Computed values

In4AsN3 (P-43m) was studied in DFT (PBE), where its D_calc equals 6.303 g/cm3, its average nearest-neighbour interatomic distance equals 2.283 Å, its a-axis lattice constant equals 5.335 Å, its mean bond length at the As site for 4-fold coordination equals 2.520 Å and its mean bond length at the N site for 4-fold coordination equals 2.249 Å.
MgCd5 (P-62m) was studied in DFT (PBEsol), where its D_calc equals 7.859 g/cm3, its average nearest-neighbour interatomic distance equals 3.003 Å, its a-axis lattice constant equals 5.204 Å, its c-axis lattice parameter equals 5.282 Å, its mean bond length at the Cd site for 12-fold coordination equals 3.082 Å and its mean bond length at the Mg site for 12-fold coordination equals 3.084 Å.
K3Ba (Fm-3m) was studied in DFT (PBEsol), where its D_calc equals 1.556 g/cm3, its average nearest-neighbour interatomic distance equals 4.452 Å, its a-axis lattice constant equals 10.28 Å, its mean bond length at the K site for 8-fold coordination equals 4.452 Å and its mean bond length at the Ba site for 8-fold coordination equals 4.452 Å.
Within DFT (PBE), Ti5Co (R-3m) is found to have a D_calc of 5.150 g/cm3, an average nearest-neighbour interatomic distance of 2.535 Å, an a-axis lattice constant of 5.453 Å, a c-axis lattice parameter of 11.21 Å, a mean bond length at the Ti site for 12-fold coordination of 2.881 Å and a mean bond length at the Co site for 12-fold coordination of 2.816 Å.
Within DFT (PBEsol), AlIn2GaO6 (R3) is found to have a D_calc of 6.587 g/cm3, an average nearest-neighbour interatomic distance of 1.958 Å, an a-axis lattice constant of 5.209 Å, a c-axis lattice parameter of 13.59 Å, a mean bond length at the In site for 6-fold coordination of 2.188 Å and a mean bond length at the Al site for 6-fold coordination of 1.943 Å.
Zn6Se2STe3 (P31m) was studied in DFT (PBE), where its D_calc equals 5.158 g/cm3, its average nearest-neighbour interatomic distance equals 2.483 Å, its a-axis lattice constant equals 7.234 Å, its c-axis lattice parameter equals 6.857 Å, its mean bond length at the Se site for 4-fold coordination equals 2.540 Å and its mean bond length at the S site for 4-fold coordination equals 2.418 Å.
Within DFT (PBE), Al6Ga2P7N (Cm) is found to have a D_calc of 2.860 g/cm3, an average nearest-neighbour interatomic distance of 2.236 Å, an a-axis lattice constant of 13.16 Å, a b lattice parameter of 7.575 Å, a c-axis lattice parameter of 6.199 Å and a β angle of the conventional unit cell of 90.13 °.
ThSc3 (Pm-3m) was studied in DFT (r2SCAN), where its D_calc equals 5.732 g/cm3, its average nearest-neighbour interatomic distance equals 3.350 Å, its a-axis lattice constant equals 4.737 Å, its mean bond length at the Th site for 12-fold coordination equals 3.350 Å and its mean bond length at the Sc site for 12-fold coordination equals 3.350 Å.
Cu2AgTaSe4 (P-42m) was studied in DFT (PBEsol), where its D_calc equals 6.375 g/cm3, its average nearest-neighbour interatomic distance equals 2.444 Å, its a-axis lattice constant equals 5.635 Å, its c-axis lattice parameter equals 6.004 Å, its mean bond length at the Cu site for 4-fold coordination equals 2.414 Å and its mean bond length at the Ag site for 4-fold coordination equals 2.618 Å.
ordered Al0.5In0.5GaS3 (R3) was studied in DFT (PBEsol), where its D_calc equals 4.187 g/cm3, its a-axis lattice constant equals 6.224 Å, its c-axis lattice parameter equals 16.80 Å, its mean bond length at the In site for 6-fold coordination equals 2.605 Å and its mean bond length at the Al site for 6-fold coordination equals 2.413 Å.
Within DFT (PBE), xenotime YPO4 (I41/amd) is found to have a D_calc of 4.156 g/cm3, an average nearest-neighbour interatomic distance of 1.685 Å, an a-axis lattice constant of 6.965 Å, a c-axis lattice parameter of 6.057 Å and a mean bond length at the P site for 4-fold coordination of 1.555 Å. Experiment gives it a density of 4.277 g/cm³ (xenotime, X-ray density) and a = 6.885, c = 5.982 Å.
Within PBE+D3(BJ), H16As3PF4 (Cm) is found to have a D_calc of 0.972 g/cm3, an average nearest-neighbour interatomic distance of 1.320 Å, an a-axis lattice constant of 22.01 Å, a b lattice parameter of 5.904 Å, a c-axis lattice parameter of 10.33 Å and a β angle of the conventional unit cell of 117.7 °.
Ga6AsP2Sb3 (P31m) was studied in DFT (PBE), where its D_calc equals 4.944 g/cm3, its average nearest-neighbour interatomic distance equals 2.486 Å, its a-axis lattice constant equals 7.207 Å, its c-axis lattice parameter equals 6.875 Å, its mean bond length at the As site for 4-fold coordination equals 2.558 Å and its mean bond length at the P site for 4-fold coordination equals 2.458 Å.
Within DFT (PBE), ordered CrTa0.5Nb0.5O4 (C222) is found to have a D_calc of 5.715 g/cm3, an average nearest-neighbour interatomic distance of 1.991 Å, an a-axis lattice constant of 5.542 Å, a b lattice parameter of 9.571 Å, a c-axis lattice parameter of 5.542 Å and a mean bond length at the Nb site for 6-fold coordination of 1.991 Å.
Within DFT (PBEsol), ordered Ta1.5Nb0.5CrC3 (Pmm2) is found to have a D_calc of 10.88 g/cm3, an average nearest-neighbour interatomic distance of 2.145 Å, an a-axis lattice constant of 3.099 Å, a b lattice parameter of 4.365 Å, a c-axis lattice parameter of 9.161 Å and a mean bond length at the Ta site for 6-fold coordination of 2.190 Å.
Lu2Co3Ru3B4 (Cmmm) was studied in DFT (PBEsol), where its D_calc equals 10.43 g/cm3, its average nearest-neighbour interatomic distance equals 2.226 Å, its a-axis lattice constant equals 5.279 Å, its b lattice parameter equals 9.021 Å, its c-axis lattice parameter equals 5.839 Å and its mean bond length at the Co site for 4-fold coordination equals 2.094 Å.
Within DFT (r2SCAN), Ge9Sn2Si (Cm) is found to have a D_calc of 5.209 g/cm3, an average nearest-neighbour interatomic distance of 2.469 Å, an a-axis lattice constant of 15.27 Å, a b lattice parameter of 4.084 Å, a c-axis lattice parameter of 9.773 Å and a β angle of the conventional unit cell of 105.9 °.
In4Ga4AsP7 (Pm) was studied in DFT (r2SCAN), where its D_calc equals 4.608 g/cm3, its average nearest-neighbour interatomic distance equals 2.423 Å, its a-axis lattice constant equals 9.877 Å, its b lattice parameter equals 4.027 Å, its c-axis lattice parameter equals 9.889 Å and its β angle of the conventional unit cell equals 109.3 °.
Within DFT (r2SCAN), ordered Ga0.75Al0.125In0.125N (Cm) is found to have a D_calc of 5.917 g/cm3, an average nearest-neighbour interatomic distance of 1.941 Å, an a-axis lattice constant of 21.72 Å, a b lattice parameter of 3.217 Å, a c-axis lattice parameter of 5.584 Å and a β angle of the conventional unit cell of 104.9 °.
Within DFT (PBEsol), Ba2Sn2Hf3ZrO12 (Cm) is found to have a D_calc of 7.736 g/cm3, an average nearest-neighbour interatomic distance of 2.152 Å, an a-axis lattice constant of 8.334 Å, a b lattice parameter of 8.282 Å, a c-axis lattice parameter of 9.261 Å and a β angle of the conventional unit cell of 116.7 °.
Bi3SbS6 (Cm) was studied in r²SCAN+D3(BJ), where its D_calc equals 6.059 g/cm3, its average nearest-neighbour interatomic distance equals 2.575 Å, its a-axis lattice constant equals 14.47 Å, its b lattice parameter equals 3.877 Å, its c-axis lattice parameter equals 9.229 Å and its β angle of the conventional unit cell equals 94.88 °.
Within DFT (PBEsol), Be2Zn (C2/c) is found to have a D_calc of 4.645 g/cm3, an average nearest-neighbour interatomic distance of 2.358 Å, an a-axis lattice constant of 7.315 Å, a b lattice parameter of 4.247 Å, a c-axis lattice parameter of 4.572 Å and a β angle of the conventional unit cell of 122.9 °.
Within DFT (PBEsol), Be2Si2AsP3 (Pm) is found to have a D_calc of 2.948 g/cm3, an average nearest-neighbour interatomic distance of 2.182 Å, an a-axis lattice constant of 6.275 Å, a b lattice parameter of 3.648 Å, a c-axis lattice parameter of 6.324 Å and a β angle of the conventional unit cell of 109.6 °.
Ta3GeO8 (I-42m) was studied in DFT (PBE), where its D_calc equals 8.861 g/cm3, its average nearest-neighbour interatomic distance equals 1.978 Å, its a-axis lattice constant equals 5.057 Å, its c-axis lattice parameter equals 10.90 Å and its mean bond length at the Ta site for 4-fold coordination equals 1.962 Å.
Within DFT (LDA), Hf4C3N (Pm-3m) is found to have a D_calc of 13.46 g/cm3, an average nearest-neighbour interatomic distance of 2.275 Å, an a-axis lattice constant of 4.551 Å, a mean bond length at the N site for 6-fold coordination of 2.275 Å and a mean bond length at the C site for 6-fold coordination of 2.275 Å.
Within DFT (PBE), chalcopyrite AgInS2 (I-42d) is found to have a D_calc of 4.720 g/cm3, an average nearest-neighbour interatomic distance of 2.525 Å, an a-axis lattice constant of 5.926 Å, a c-axis lattice parameter of 11.49 Å and a mean bond length at the S site for 4-fold coordination of 2.541 Å. When AgInS2 (I-42d) is measured, the density is 5 g/cm³ (chalcopyrite, low-temperature form) and a = 5.82 Å (chalcopyrite, 300 K).
Within DFT (LDA), Cd3In2SnO8 (Cm) is found to have a D_calc of 6.971 g/cm3, an average nearest-neighbour interatomic distance of 2.103 Å, an a-axis lattice constant of 18.20 Å, a b lattice parameter of 3.416 Å, a c-axis lattice parameter of 6.273 Å and a β angle of the conventional unit cell of 96.50 °.
ordered Si0.5Sn0.375Ge0.125 (Fmm2) was studied in DFT (PBE), where its D_calc equals 4.293 g/cm3, its average nearest-neighbour interatomic distance equals 2.509 Å, its a-axis lattice constant equals 8.312 Å, its b lattice parameter equals 8.425 Å, its c-axis lattice parameter equals 11.96 Å and its mean bond length at the Ge site for 4-fold coordination equals 2.546 Å.
AlIn2Ga3As6 (Cm) was studied in DFT (r2SCAN), where its D_calc equals 5.142 g/cm3, its average nearest-neighbour interatomic distance equals 2.480 Å, its a-axis lattice constant equals 21.42 Å, its b lattice parameter equals 4.112 Å, its c-axis lattice parameter equals 7.113 Å and its β angle of the conventional unit cell equals 109.3 °.
Within DFT (PBE), Zr3NbN4 (Pm-3m) is found to have a D_calc of 7.449 g/cm3, an average nearest-neighbour interatomic distance of 2.275 Å, an a-axis lattice constant of 4.550 Å, a mean bond length at the Zr site for 6-fold coordination of 2.275 Å and a mean bond length at the Nb site for 6-fold coordination of 2.275 Å.
InBiTaSbO8 (Cm) was studied in DFT (PBEsol), where its D_calc equals 7.716 g/cm3, its average nearest-neighbour interatomic distance equals 2.008 Å, its a-axis lattice constant equals 15.30 Å, its b lattice parameter equals 3.881 Å, its c-axis lattice parameter equals 5.475 Å and its β angle of the conventional unit cell equals 92.19 °.
Within DFT (PBEsol), FeCo8Se3S5 (I4mm) is found to have a D_calc of 6.441 g/cm3, an average nearest-neighbour interatomic distance of 2.193 Å, an a-axis lattice constant of 6.911 Å, a c-axis lattice parameter of 9.981 Å, a mean bond length at the S site for 4-fold coordination of 2.185 Å and a mean bond length at the Se site for 4-fold coordination of 2.220 Å.